DFT results

When the gas-phase dissociative ionization e⁻ + GeH2MeCl → GeHMeCl⁺ + H + 2 e⁻ is calculated with PBE0-D3(BJ)//ωB97X-D3(BJ) (remark: not checked against measurements), the thermochemical threshold at 0 K is 10.80 eV. When an O atom (bonded to 2 In and 2 Zn; 3.57 Å from the defect) at interstitial H (charge +1; as a hydroxyl; nearest metals In at 2.5 Å, In at 2.7 Å, In at 2.7 Å, In at 2.7 Å and Zn at 2.7 Å) in amorphous In-Ga-Zn-O (In:Ga:Zn = 2:2:1) is calculated with HSE06 on r2SCAN geometries (remark: such values missed their lab check; a learned potential made the glass; includes a lasting rearrangement of the glass), the ¹⁷O QCC (C_Q) is 2.91 MHz.